Simulation summary

Formula & Functional & Remark & Peak energy of the proposed reaction pathway with respect to the gaseous reactant [eV] \\
\hline
the reaction SiH2I2* → SiH2I* + I* on Mo(110) & RPBE//rev-vdW-DF2 & it probably has a faster way to split; no saddle, as the path falls straight to the products; a reactant or product has no intact minimum; further bonds break past the saddle & -2.66 \\